Task: estimate the r²SCAN with HSE06's shift result for glassy Al<sub>0.68</sub>Mg<sub>0.32</sub>O<sub>x</sub>N<sub>y</sub> (N/(N+O) = 0.18) (remark: a learned potential made the glass).
Answer: calculated optical band gap E<sub>g</sub> from the Tauc plot 4.406 eV and index of refraction at 633 nm 1.748

Q: What does r²SCAN with HSE06's shift give for amorphous Ge34As30Te22Se14 (remark: a learned potential made the glass; this method failed a lab check: Tauc gap, between like materials)?
A: The calculated optical band gap E<sub>g</sub> from the Tauc plot is 0.563 eV.

Q: What does r²SCAN with HSE06's shift give for glassy Si<sub>0.59</sub>B<sub>0.23</sub>Al<sub>0.13</sub>Zr<sub>0.05</sub>O<sub>x</sub>N<sub>y</sub> (N/(N+O) = 0.58) (remark: a learned potential made the glass)?
A: The calculated optical band gap E<sub>g</sub> from the Tauc plot is 3.775 eV and the index of refraction at 633 nm is 1.843.

Task: estimate the r²SCAN with HSE06's shift result for glassy Al<sub>0.73</sub>Zr<sub>0.1</sub>Si<sub>0.09</sub>Li<sub>0.08</sub>O<sub>1.515</sub> (remark: a learned potential made the glass).
Answer: calculated optical band gap E<sub>g</sub> from the Tauc plot 5.785 eV and index of refraction at 633 nm 1.719

Q: What does r²SCAN with HSE06's shift give for amorphous Y45Hf21Si20La14 oxide (remark: a learned potential made the glass)?
A: The calculated optical band gap E<sub>g</sub> from the Tauc plot is 5.728 eV and the index of refraction at 633 nm is 1.924.

Q: What does r²SCAN with HSE06's shift give for glassy B<sub>0.62</sub>Ti<sub>0.17</sub>Si<sub>0.15</sub>Al<sub>0.06</sub>O<sub>1.66</sub> (remark: a learned potential made the glass)?
A: The calculated optical band gap E<sub>g</sub> from the Tauc plot is 4.771 eV and the index of refraction at 633 nm is 1.634.

Task: estimate the r²SCAN with HSE06's shift result for glassy Ge<sub>37</sub>S<sub>38</sub>Sb<sub>25</sub> (remark: a learned potential made the glass; this method failed a lab check: Tauc gap, between like materials).
Answer: calculated optical band gap E<sub>g</sub> from the Tauc plot 0.808 eV

Task: estimate the r²SCAN with HSE06's shift result for amorphous Si59Zr22Al19 oxynitride with 59% N (remark: a learned potential made the glass).
Answer: calculated optical band gap E<sub>g</sub> from the Tauc plot 3.675 eV and index of refraction at 633 nm 2.069

Q: What does r²SCAN with HSE06's shift give for amorphous Ba30Si30Zr22La18 oxide (remark: a learned potential made the glass)?
A: The calculated optical band gap E<sub>g</sub> from the Tauc plot is 5.607 eV and the index of refraction at 633 nm is 1.848.

Task: estimate the r²SCAN with HSE06's shift result for glassy Al<sub>0.54</sub>La<sub>0.46</sub>O<sub>1.5</sub> (remark: a learned potential made the glass).
Answer: calculated optical band gap E<sub>g</sub> from the Tauc plot 5.672 eV and index of refraction at 633 nm 1.873

Task: estimate the r²SCAN with HSE06's shift result for glassy In<sub>0.45</sub>Sn<sub>0.34</sub>Si<sub>0.21</sub>O<sub>1.775</sub> (remark: a learned potential made the glass).
Answer: calculated optical band gap E<sub>g</sub> from the Tauc plot 2.775 eV and index of refraction at 633 nm 1.960

Task: estimate the r²SCAN with HSE06's shift result for amorphous Ta63La37 oxide (remark: a learned potential made the glass).
Answer: calculated optical band gap E<sub>g</sub> from the Tauc plot 4.960 eV and index of refraction at 633 nm 2.082

Q: What does r²SCAN with HSE06's shift give for amorphous Al32Hf24Sc22Si22 oxide (remark: a learned potential made the glass)?
A: The calculated optical band gap E<sub>g</sub> from the Tauc plot is 5.922 eV and the index of refraction at 633 nm is 1.835.

Q: What does r²SCAN with HSE06's shift give for glassy La<sub>0.45</sub>Hf<sub>0.27</sub>Si<sub>0.2</sub>Al<sub>0.08</sub>O<sub>1.735</sub> (remark: a learned potential made the glass)?
A: The calculated optical band gap E<sub>g</sub> from the Tauc plot is 5.796 eV and the index of refraction at 633 nm is 1.922.

Q: What does r²SCAN with HSE06's shift give for glassy Al<sub>0.5</sub>Si<sub>0.24</sub>Zr<sub>0.2</sub>Y<sub>0.06</sub>O<sub>x</sub>N<sub>y</sub> (N/(N+O) = 0.31) (remark: a learned potential made the glass)?
A: The calculated optical band gap E<sub>g</sub> from the Tauc plot is 4.092 eV and the index of refraction at 633 nm is 1.960.

Q: What does r²SCAN with HSE06's shift give for glassy Hf<sub>0.4</sub>Al<sub>0.31</sub>Ta<sub>0.29</sub>O<sub>1.99</sub> (remark: a learned potential made the glass)?
A: The calculated optical band gap E<sub>g</sub> from the Tauc plot is 5.165 eV and the index of refraction at 633 nm is 1.985.

Task: estimate the r²SCAN with HSE06's shift result for glassy Si<sub>0.72</sub>Zr<sub>0.2</sub>B<sub>0.08</sub>O<sub>1.96</sub> (remark: a learned potential made the glass).
Answer: calculated optical band gap E<sub>g</sub> from the Tauc plot 6.183 eV and index of refraction at 633 nm 1.561

Q: What does r²SCAN with HSE06's shift give for glassy Ge<sub>17</sub>S<sub>51</sub>Te<sub>32</sub> (remark: a learned potential made the glass; this method failed a lab check: Tauc gap, between like materials)?
A: The calculated optical band gap E<sub>g</sub> from the Tauc plot is 1.160 eV.

Q: What does r²SCAN with HSE06's shift give for glassy Si<sub>0.86</sub>Ca<sub>0.14</sub>O<sub>x</sub>N<sub>y</sub> (N/(N+O) = 0.64) (remark: a learned potential made the glass)?
A: The calculated optical band gap E<sub>g</sub> from the Tauc plot is 4.960 eV and the index of refraction at 633 nm is 1.883.

Task: estimate the r²SCAN with HSE06's shift result for glassy Si<sub>0.79</sub>Zr<sub>0.21</sub>O<sub>x</sub>N<sub>y</sub> (N/(N+O) = 0.5) (remark: a learned potential made the glass).
Answer: calculated optical band gap E<sub>g</sub> from the Tauc plot 3.502 eV and index of refraction at 633 nm 1.947

Task: estimate the r²SCAN with HSE06's shift result for glassy P<sub>14</sub>Sb<sub>34</sub>Te<sub>52</sub> (remark: a learned potential made the glass; this method failed a lab check: Tauc gap, between like materials).
Answer: calculated optical band gap E<sub>g</sub> from the Tauc plot 0.675 eV

Task: estimate the r²SCAN with HSE06's shift result for glassy Si<sub>0.67</sub>Al<sub>0.33</sub>O<sub>1.835</sub> (remark: a learned potential made the glass).
Answer: calculated optical band gap E<sub>g</sub> from the Tauc plot 6.543 eV and index of refraction at 633 nm 1.495

Task: estimate the r²SCAN with HSE06's shift result for amorphous As26Ge8Se66 (remark: a learned potential made the glass; this method failed a lab check: Tauc gap, between like materials).
Answer: calculated optical band gap E<sub>g</sub> from the Tauc plot 1.732 eV

Task: estimate the r²SCAN with HSE06's shift result for amorphous La51Ti49 oxide (remark: a learned potential made the glass).
Answer: calculated optical band gap E<sub>g</sub> from the Tauc plot 4.588 eV and index of refraction at 633 nm 2.146